Calculations on Pb2MgWO6 (Fm-3m, No. 225) with HSE06 yield a calculated minimum direct energy gap of 3.84 eV, a mass density of 9.45 g/cm3 and an E_compound − E_competing phases of 44 meV atom⁻¹. Measurements on Pb2MgWO6 (C2221) find a density of 9190 kg/m³.

Calculations on LaB6 (Pm-3m, No. 221) with PET-OMat yield a thermal pressure coefficient at 300 K from a machine-learning potential of 2.86 MPa/K.

With r²SCAN+rVV10, we obtain for SrCaNF (R3m, No. 160) a calculated band gap of 2.18 eV.

With HSE06, we obtain for Cu2CdSiSe4 (I-4, No. 82) a calculated minimum direct energy gap of 1.66 eV.